Calculated properties

According to HSE06, a Cd atom occupying a Ga lattice site paired with a Ca atom occupying a Ga lattice site in wurtzite GaN (space group P6_3mc) (charge +1, spin 3/2, about C1 symmetry, nucleus: N with 2 Ga at 1.91 Å, 1 Cd at 2.16 Å and 1 Ca at 2.25 Å, 3.83 Å from the atom with the most spin) (remark: a state with opposed spins is lower; the ground state is unsure) has an a_iso(¹⁴N) of 6.99 MHz, an axial part b of the ¹⁴N hyperfine interaction (A∥ = a_iso + 2b) of 10.6 MHz, a ¹⁴N quadrupole coupling constant e²qQ/h of 4.29 MHz, an EFG asymmetry (V_xx − V_yy)/V_zz of 0.50, a N↑ − N↓ in the atom's Voronoi cell of 0.704 electrons and a s-orbital spin population in the atom's PAW sphere of 0.017 electrons.